First-principles data

Compound, Symmetry, System, Theory, Remark, Smallest-magnitude principal value of the ¹⁷O hyperfine tensor [MHz], Intermediate-magnitude principal value of the ¹⁷O hyperfine tensor [MHz], Largest-magnitude principal value of the ¹⁷O hyperfine tensor [MHz], Core-polarisation term of the isotropic ¹⁷O HFCC [MHz]
monoclinic HfO2, P21/c, "interstitial W, charge -1, spin 1/2, about C1 symmetry, nucleus: O with 4 Hf at 2.15 to 2.26 Å, 3.03 Å from the atom with the most spin", HSE06 hybrid DFT, -, -36.8, -36.8, -56.6, 4.76
alpha-quartz SiO2, P3221, "B on Si's site, charge +1, spin 1, about C2 symmetry, nucleus: O with 2 Si at 1.60 to 1.62 Å, 3.49 Å from the atom with the most spin, mean of 2 alike", HSE06 hybrid DFT, "a lower, rearranged state exists; HSE06, which gave the structure, may spread the hole too far", -0.30, -0.42, -6.63, 1.63
alpha-quartz germania, P3₁21, "H interstitial (Hᵢ), charge 0, spin 1/2, about C1 symmetry, nucleus: O with 2 Ge at 1.74 to 1.76 Å, 3.17 Å from the atom with the most spin", HSE06 hybrid DFT, this charge is never the stable one, -19.3, -19.6, -22.5, 0.04
zincite (zinc(II) oxide), -, "complex formed by a Cu dopant on a Zn site and a F dopant on an O site (Cu_Zn–F_O), charge +1, spin 1/2, about Cs symmetry, nucleus: O with 1 Cu at 1.90 Å and 3 Zn at 1.99 to 2.00 Å, 1.9 Å from the atom with the most spin", HSE06 hybrid DFT, -, -23.6, -23.7, -75.9, 13.9
monoclinic gallium(III) oxide, -, "complex formed by a N dopant on an O site and a N dopant on an O site (N_O–N_O), charge -1, spin 1/2, on the O site with 3 Ga at a mean 1.87 Å and the O site with 3 Ga at a mean 1.87 Å, about C2h symmetry, nucleus: O with 3 Ga at 1.83 to 1.97 Å, 2.95 Å from the atom with the most spin, mean of 4 alike", HSE06 hybrid DFT, this charge is never the stable one, -0.02, -0.05, -3.05, 0.63
HfZrO4, Pc, "Ge on Hf's site, polar orthorhombic phase, Hf and Zr in alternate (001) planes, charge -1, spin 1/2, about C1 symmetry, nucleus: O with 1 Ge at 1.85 Å and 2 Zr at 2.06 to 2.21 Å, 1.85 Å from the atom with the most spin", HSE06 hybrid DFT, this charge is never the stable one, -17.8, -18.0, -40.4, 5.60
rutile stannic oxide, P4₂/mnm, "vacancy on the Sn sublattice (V_Sn), charge -3, spin 1/2, about C1 symmetry, nucleus: O with 2 Sn at 2.06 to 2.10 Å, with the most spin", HSE06 hybrid DFT, -, 80.3, 84.4, -318, 114
rutile TiO2, P42/mnm, "Al on Ti's site, charge +1, spin 1, about Cs symmetry, nucleus: O with 1 Al at 1.95 Å and 2 Ti at 2.15 Å, with the most spin, mean of 2 alike", HSE06 hybrid DFT, -, 38.9, 39.9, -156, 55.5